First-principles data

At the rev-vdW-DF2 level, Ru in place of one Si atom 5.1 Å below the Si-terminated C49-TiSi2(021) surface (axes a < c < b) (remark: the real surface would probably be partly covered by its own adatoms) shows a height of Ru relative to the top atomic plane of the clean surface of -5.28 Å, an off-center displacement of Ru of 0.43 Å, a shortest d(Ru–Si) of 2.49 Å, a shortest d(Ru–Ti) of 2.54 Å, a net charge on ruthenium (Bader partitioning) of -0.90 e and a maximum relaxation distance of any host atom of 0.22 Å.